First-principles data

Task: estimate the DFT-HSE06 result for a V_O–N complex near the a-Al2O3/bixbyite In2O3(001) interface (4.7 Å from interface 1, on the bixbyite In2O3 side) (remark: one site in one model; one charge is only metastable; the passivant doesn't stay bonded at the defect; the defect moves or rebonds away from this site; includes a wider rearrangement of the stack; this method missed its lab check).
Answer: transition level above valence band of bixbyite In2O3 (+5/+4) -0.21 eV